Formula & Space group & experiment & Functional & Result \\
\hline
Er2FeCo2 & Immm & - & r²SCAN & density 9.74 g/cm³; energy above competing phases 26 meV/atom; states at Fermi level 0.64 per eV per atom \\
monoclinic Li5Fe5Cr2O12 & C2, no. 5 & - & r²SCAN & density 4.75 g/cm³; cohesive energy 4.98 eV/atom \\
B1 strontium selenide & - & density 4.54 g/cm³, cohesive energy 191 kcal/mol, or 4.14 eV per atom (298 K) & r2SCAN+rVV10 & density 4.55 g/cm³; energy above competing phases -511 meV/atom; cohesive energy 4.71 eV/atom \\
cubic YZrFe4 & F-43m, no. 216 & - & r²SCAN & density 7.09 g/cm³; energy above competing phases 34 meV/atom; cohesive energy 4.82 eV/atom; states at Fermi level 0.31 per eV per atom \\
orthorhombic MnOs & Pmma, no. 51 & - & r²SCAN & density 15.15 g/cm³; energy above competing phases 48 meV/atom; cohesive energy 5.73 eV/atom; states at Fermi level 0.66 per eV per atom \\
rhombohedral Sc4CoNi2 & R-3m, no. 166 & - & r²SCAN & density 4.86 g/cm³; energy above competing phases 55 meV/atom; cohesive energy 4.62 eV/atom; states at Fermi level 0.50 per eV per atom \\
orthorhombic Rb3AuSn4 & Pmmn, no. 59 & - & r²SCAN & density 4.85 g/cm³; energy above competing phases -46 meV/atom; cohesive energy 2.73 eV/atom \\
Gd3InO6 & Ia-3 & - & r²SCAN & density 7.50 g/cm³; energy above competing phases 43 meV/atom; cohesive energy 6.36 eV/atom \\